DFT results

BN (#216), hydrogen at an interstitial site, Cs-symmetric defect, net charge +1
functional: RPBE at r²SCAN's lattice
bond length H-N (at the defect): 1.015 Å
distance H···N (to the nearest acceptor that the defect's H faces): 1.716 Å

4H-SiC (#186), interstitial carbon, 4H polytype, charge -1, spin 1/2, about Cs symmetry, nucleus: C with 1 C at 1.43 Å and 2 Si at 1.78 Å, with the most spin
functional: DFT-HSE06
principal ¹³C hyperfine value (smallest in size): -0.97 MHz
principal ¹³C hyperfine value (middle in size): -2.25 MHz
principal ¹³C hyperfine value (largest in size): 173 MHz
core-polarization part of the isotropic ¹³C hyperfine coupling: -67.9 MHz

gas-phase ion-pair formation e⁻ + HfF4(SMe2) → HfF4⁻ + Me2S⁺ + e⁻
functional: r²SCAN-D4//ωB97X-D3(BJ)
remark: not checked against measurements
thermochemical threshold energy at 0 K: 8.73 eV

amorphous In-Zn oxide (In:Zn = 1:5), Zn atom (neighbours O at 1.89, 1.98 and 2.20 Å; H at 1.58 Å; nearest metal Zn at 2.56 Å; 1.58 Å from the defect) at an O vacancy holding two H (charge 0; as two H on metals; the missing O was bonded to 1 In and 3 Zn; nearest metals Zn at 2.0 Å, Zn at 2.1 Å, In at 2.4 Å, Zn at 2.6 Å and Zn at 2.6 Å)
functional: r²SCAN ΔSCF
remark: not checked against measurements; a learned potential made the glass
core-level Zn 2p binding-energy shift (relative to its element's mean in the defect-free film): 0.34 eV

In_i in a-SiOCN:H (11% H), energetically preferred site of each cell, arithmetic mean over cells
functional: DFT-r2SCAN
remark: not checked against measurements; the glass is a bond-switching model
transition level above valence band (+1/0): 3.06 eV

single Mo adatom on the Mo_0.75Ag_0.25 surface alloy on Mo(110) (alloyed in the top layer only)
functional: transition-state theory on r²SCAN+rVV10
remark: not checked against measurements; the added element's arrangement is assumed; the prefactor is assumed, and may be tenfold off
rate per path of exchange with a surface atom (25 °C): 8.3e-13 s⁻¹
rate per path of exchange with a surface atom (100 °C): 8.6e-08 s⁻¹
rate per path of exchange with a surface atom (250 °C): 0.045 s⁻¹
rate per path of exchange with a surface atom (400 °C): 67 s⁻¹

Ga-P hydrolysis step in acidic wet etching of GaP (modeled by the Ga(OH)2(H2O)-PH2 cluster) with aqueous H3O⁺, 6 more waters included explicitly, 1 mol dm⁻³ etchant, proceeds by hydrolysis
functional: ωB97M-V/SMD//B3LYP-D4
remark: this method missed its lab check; the metal has fewer neighbors than in many solids, so may react far more easily than its film; the metal may hold too few waters; ωB97M-V's barriers on metals are below measured ones
gas-phase electronic part of the Gibbs energy barrier at 25 °C: 93.4 kJ/mol
continuum solvation part of the Gibbs energy barrier at 25 °C: -11.1 kJ/mol
zero-point part of the Gibbs energy barrier at 25 °C: -12.5 kJ/mol
thermal enthalpy part of the Gibbs energy barrier at 25 °C: -2.3 kJ/mol
entropic (-TΔS) part of the Gibbs energy barrier at 25 °C: 4.3 kJ/mol

Dy2O3 (Ia-3), Ga on Dy's site, on the 8a site with 6 O neighbours at a mean 2.28 Å
functional: DD-RSH-CAM
remark: the host's gap may be too wide; 4f levels left out
transition level above valence band (0/-2): 6.00 eV
transition level below conduction band (0/-2): 0.74 eV

wurtzite GaN (#186), cobalt at an interstitial site, charge +1, spin 1, about C3v symmetry, nucleus: Ga with 4 N at 1.86 to 2.06 Å and 1 Co at 2.26 Å, 2.26 Å from the atom with the most spin, mean of 3 alike
functional: DD-PBE0 on HSE06 geometries
quadrupole coupling eQVzz/h of ⁶⁹Ga: -47.6 MHz
net spin on the atom (in its Voronoi cell): -0.006 electrons

solid C3H6Cl6Si3 (SMILES Cl[Si]1(Cl)C[Si](Cl)(Cl)C[Si](Cl)(Cl)C1), molecular crystal, sp. gr. P-1, Z(primitive) = 2
functional: rev-vdW-DF2
density: 1.857 g/cm³
lowest optical phonon wavenumber at Γ: 38 cm-1

gas-phase dissociation Ta(vinyl)Cl4⁻ → TaCl4 + C2H3⁻
functional: ωB97M-V//ωB97X-D3(BJ)
remark: not checked against measurements
dissociation energy at 0 K: 4.35 eV

ordered Hf0.5Zr0.5O2 (#7), chromium substituting for hafnium, ordered phase of the alloy, minimum-energy defect configuration at each q
functional: DFT-r2SCAN
remark: not checked against measurements
relaxation volume (charge -2, Fermi level at the valence band top): 2.7 Å³
relaxation volume (charge -2, Fermi level at the conduction band bottom): -1.4 Å³

ZrO2(-111) (monoclinic phase, bare surface), etch step *ZrBr + HBr(g) → *ZrBr-Br + H (on 1 O) (HBr splitting its H-Br bond; once the site has reacted with 1 HBr), 1.33 nm^2 surface supercell
functional: HSE06-D3(BJ)//r²SCAN+rVV10
remark: not checked against measurements
adsorption energy before reaction (negative if bound): -0.78 eV

CuZrGe (#62), DFT-r2SCAN optimised structure, b0 < a0 < c0
functional: r²SCAN + Boltzmann transport with a constant mean free path
remark: this method missed its lab check
ordinary weak-field Hall coefficient at 295 K (negative if electron-like) (field along a): 3.46 ×10⁻¹⁰ m³/C
ordinary weak-field Hall coefficient at 295 K (negative if electron-like) (field along b): 3.42 ×10⁻¹⁰ m³/C
ordinary weak-field Hall coefficient at 295 K (negative if electron-like) (field along c): 1.01 ×10⁻¹⁰ m³/C
ordinary weak-field Hall coefficient at 295 K (negative if electron-like) (averaged over directions): 2.63 ×10⁻¹⁰ m³/C

excess hydrogen atom in a-Ta4N5, in one cell, at the most stable site, with nearby atoms Ta 1.89, Ta 1.89, Ta 2.02, N 2.12 Å away
functional: DFT-r2SCAN
remark: a learned potential made the glass
Bader charge of H: -0.55 e
rough partial volume of H: 1.2 Å³
largest displacement of a host atom (one of N): 0.08 Å

gas-phase conversion of InF3 to In(HCOO)F2 via protonolysis by HCOOH with release of HF
functional: r²SCAN-D4//ωB97X-D3(BJ)
remark: the same calculation in ωB97M-V missed its lab check on activation energies; the saddle lies below the separated products
activation enthalpy at 298 K (from separated reactants, singlet path): -98.9 kJ/mol